Simulation summary

Cr2Pt3 (I4/mmm), with the lattice vectors of V2Pt3; DFT (r2SCAN); computed band gap: 0.00 eV
BCuHg2S4 (I-4); HSEsol; computed band gap: 1.37 eV
AgGaSrZn2 (I4mm), with the lattice vectors of SrZn2InGa; HSEsol; computed band gap: 0.00 eV
NbS5V (P21/m); evGW0@r2SCAN; computed band gap: 0.87 eV
Nb2N (P63/mmc); hybrid DFT (HSE06); computed band gap: 0.00 eV [observed: Nb2N (phase not stated): band gap = 0 eV (a metal, no gap)]
Hf2Se4TaTe2 (P3m1), +1% uniaxial deformation along [1-100], cell otherwise fixed; DFT (LDA); computed band gap: 0.00 eV
Cd6S5Se (P3m1); OFR2; computed band gap: 0.89 eV
Cd2HgMgSSe3 (Pm); DFT (r2SCAN); computed band gap: 1.03 eV
Ga2LiNaTe4 (I-4); M06-HF; computed band gap: 7.03 eV
AsAu2O8P (C2); hybrid DFT (HSE06); computed band gap: 3.60 eV
LiSiNO (R3m); rSCAN; computed band gap: 4.80 eV
GeS3Sn (R-3); hybrid DFT (HSE06); computed band gap: 0.74 eV [observed: GeS3Sn (monoclinic): band gap = 2.23 eV]
AlCu4Pt (F-43m); DFT (r2SCAN); computed band gap: 0.00 eV
AsLa4PSb2 (P2/m), -1% [001] uniaxial strain; rev-vdW-DF2; computed band gap: 0.00 eV
GaSc4N5 (Imm2); M06-SX; computed band gap: 3.84 eV
MgZn5S2Se4 (Cm), -1% uniaxial strain along [001]; HSE03; computed band gap: 2.57 eV
cubic double perovskite Cl6Cs2InK; hybrid DFT (HSE06); computed band gap: 5.08 eV
GaRuY (P-62m); hybrid DFT (HSE06); computed band gap: 0.00 eV
Ru2SiZr (Fm-3m), at a pressure of 1.5 GPa; hybrid DFT (HSE06); computed band gap: 0.91 eV
BGa3P4 (Amm2); hybrid DFT (HSE06); computed band gap: 1.63 eV
BrF3PdRb2 (Amm2); DFT-PBEsol; computed band gap: 1.37 eV
AgCu2GaO4 (I-42m); PBEsol+SOC; computed band gap: 0.00 eV
Be2Li2PSb (P4mm); DFT-PBEsol; computed band gap: 0.52 eV
AlB5P5As (Pm), +2% uniaxial strain along [010], other dimensions held; hybrid DFT (HSE06); computed band gap: 0.84 eV